reduced-density amorphous InGaZnO₄ (ρ = 5.53 g cm⁻³), In atom (neighbours O at 2.13, 2.17 and 2.17 Å; H at 2.04 Å; nearest metal Ga at 3.35 Å; 2.04 Å from the defect) with the most spin in its sphere at an O vacancy holding one H (charge 0; as H on metal; the missing O was bonded to 4 In; nearest metals In at 2.2 Å, In at 2.3 Å, In at 2.6 Å, In at 2.7 Å and Ga at 3.6 Å) / HSE06 on r2SCAN geometries (remark: not checked against measurements; a learned potential made the glass; this method's Ga and In couplings were 30 to 70% too small in two measured radicals; the isotropic part lacks core polarization; this form is never the stable one in HSE06) / ¹¹⁵In isotropic hyperfine coupling constant: 6664 MHz / smallest-magnitude eigenvalue of the In-115 hyperfine matrix: 6584 MHz / intermediate-magnitude principal value of the ¹¹⁵In hyperfine tensor: 6594 MHz / ¹¹⁵In A-tensor principal value (largest by absolute value): 6815 MHz
TaB₂ (space group P6/mmm, hexagonal), C interstitial defect, ground-state configuration, C in 2-fold B coordination, matrix B forced out of lattice positions / r²SCAN (remark: the real crystal is probably full of vacancies, unlike this ideal one) / partial charge on carbon from Bader analysis: -2.40 e / QTAIM atomic basin volume of C: 9.4 Å^3